DFT results

Q: What does HSE06 give for Ar migration by the interstitial mechanism in diamond-cubic Ge (space group Fd-3m) (path: the lowest for long-range travel, charge 0)?
A: The migration barrier is 1.33 eV.

Q: What does a collision-limit estimate on ωB97M(2)//PBE0-D3(BJ) give for the gas-phase reaction [AlCl2(SH)]2 → 2 AlCl2(SH) (remark: not checked against measurements)?
A: The log10 of an upper bound on the high-pressure rate constant in s⁻¹ (200 °C) is 2.0, the log10 of an upper bound on the high-pressure rate constant in s⁻¹ (300 °C) is 5.2 and the log10 of an upper bound on the high-pressure rate constant in s⁻¹ (400 °C) is 7.5.